Calculated properties

According to r²SCAN, Al2O3 (R-3c) (corundum-type structure, in compression along [10-10], other stresses relaxed) (remark: not checked against measurements; in r2SCAN an instability sets in before the peak) has a ratio of the ideal strength to the Young's modulus of 0.459.